First-principles data

According to DFT-PBE, hexagonal InGaO3 (P6_3/mmc, No. 194) (under biaxial strain of +1% in the (0001) plane) has a hole effective mass mh* harmonically averaged over directions of 1.524 m0.
At the DFT (LDA) level, AsGaS2Te (Imm2) (remark: doubtful: it includes the strain energy of another functional's geometry) shows a formation energy from the elements of -0.18 eV per atom.
At the DFT-PBEsol level, Ni2GeSi (Pmc21) (+3% biaxial strain in the (001) plane) shows a computed energy gap of 0.00 eV.
According to SCAN, Cu2ZnPbS4 (Pmn21) (remark: doubtful: it includes the strain energy of another functional's geometry) has a formation energy from the elements of -0.46 eV per atom.
According to DFT-PBEsol, TaWMoP3 (Amm2) (-1.2% uniaxial strain along [100]) has a unit-cell edge length a of 3.175 Å, a unit-cell edge length b of 3.252 Å, a unit cell dimension c of 16.93 Å, a D_calc of 10.52 g/cm^3, a ⟨dNN⟩ of 2.453 Å and a shortest W–neighbor distance in the first coordination shell of 2.446 Å.
At the DFT (r2SCAN) level, K3TaNb2O9 (Cm) shows a formation energy from the elements of -2.78 eV per atom.
According to DFT-PBE, ordered Cd0.5Hg0.5Se0.5Te0.5 (R3m, No. 160) (remark: without LO-TO splitting) has a highest Γ-point phonon frequency of 148 cm^-1.
According to DFT (r2SCAN), InAl2N3 (Cmc21) (+1.5% uniaxial strain along [001], other dimensions held) (remark: doubtful) has a hole effective mass mh* harmonically averaged over directions of 0.747 m0.